{"compound": "CsCuF3", "space_group": "C2/c", "method": "DFT-r2SCAN", "remark": "the magnetic order is undecided", "net magnetic moment μ [μB per atom]": 0.20}
{"compound": "PmZn6", "space_group": "I4/mmm", "method": "DFT-r2SCAN", "remark": "4f moments left out", "net magnetic moment μ [μB per atom]": 0.00}
{"compound": "BaAg2ZrSe4", "space_group": "P2", "method": "DFT-r2SCAN", "enthalpy of formation [eV atom⁻¹]": -1.19}
{"compound": "YMn2Si2", "space_group": "I4/mmm", "system": "double counting: fixed, kelvin: 600", "method": "PBEsol+DMFT at 600 K with a fixed double counting", "percentage of magnetic-ion-derived states at the poorer edge of the DMFT gap Eg, reported as 0 if Eg is zero or set by a wide band [%]": 0.0, "average long-lived magnetic moment of the Mn atoms from DMFT [μB]": 2.1}
{"compound": "I5Br2Cl", "space_group": "P1", "method": "r²SCAN+D4", "enthalpy of formation [eV atom⁻¹]": -0.07}
{"compound": "Zn2NiF6", "space_group": "P-31m", "method": "r²SCAN+rVV10", "largest local moment [μB]": 1.73, "magnetization [T]": 0.00, "energy by which FM order is favored over the best competing order [meV per magnetic atom]": -2}
{"compound": "CdInAsS", "space_group": "R3m", "method": "DFT-r2SCAN", "calculated bandgap [eV]": 0.28}
{"compound": "Cu4NiO5", "space_group": "Imm2", "method": "DFT-r2SCAN", "calculated smallest direct band-gap energy Eg,dir [eV]": 0.79}